First-principles data

Calculations on the (100) surface of Y2Pt2Sn (P4/mbm) (7.6 Å film) with HISS+SOC yield a D(E) averaged from about 0.2 eV below to about 0.2 eV above EF of 0.491 states/eV per atom.
With PBEsol, we obtain for a (100)-oriented film of SrIr2Si2 (film thickness ~8 Å, plane indexed on the ordered lattice, Ru replacing the outermost Ir atoms) a calculated bandgap of 0.00 eV.
Calculations on AlBN2 (P3m1, no. 156) with HSE06 yield a calculated bandgap of 5.55 eV.
With PBEsol, we obtain for a neutral Se-on-Ag antisite (site 2 of 3) in Ag5SnSe6 (C2/m) (36-atom cell) a D(E) averaged from about 0.4 eV below to about 0.4 eV above EF of 0.402 states/eV per atom.
Calculations on the Ir(Si) defect (site 1 of 2) in keatite (SiO2) (on 1 of 12 sublattice sites) with TM (remark: doubtful: the run may have ended in a false, metastable or unconverged electronic or spin state) yield a total spin moment ms of the cell of 1 Bohr magnetons and a maximum spin magnetic moment on a single atom of 0.635 Bohr magnetons.
With r2SCAN, we obtain for the (100) surface of ScZn2Ga2 (I4/mmm) (5.9 Å film) a vacuum work function of 4.43 eV.
Calculations on a (100)-oriented surface of Zr2AgAl (I4/mmm, no. 139) (8.6 Å slab) with vdW-DF2 yield a D(E) averaged from about 0.2 eV below to about 0.2 eV above EF of 1.085 states/eV per atom.
Calculations on Mg9Si5 (P63/m, no. 176) with PBEsol+SOC yield a D(E) averaged from about 0.4 eV below to about 0.4 eV above EF of 0.128 states/eV per atom.